An Ar interstitial defect (Ar_i) in GaAl7N8 (gallium aluminum nitride) (space group Cm) (alloy with an ordered atomic arrangement) was studied in r2SCAN (remark: the guest may have taken a host atom's site), where its minimum Ar–Al interatomic distance in charge state +3 equals 2.42 Å.